Computed values

Within SevenNet-0 (machine-learned potential), Zr₆CSb in R3̄ is found to have a stiffness matrix element C44 of 8.83 GPa, a Hill-averaged Poisson ratio of 0.438, a vL (polycrystal) of 3.657 km s⁻¹, a shear sound speed (polycrystalline) of 1.218 km s⁻¹ and a Debye characteristic temperature from elastic data of 149.2 K.